Calculated properties

formula & space group & method & bulk modulus [GPa] \\
\hline
CaIr2SiPb & I4mm & HSE12s & 105 \\
SnCd3STe3 & Pm & r²SCAN & 34 \\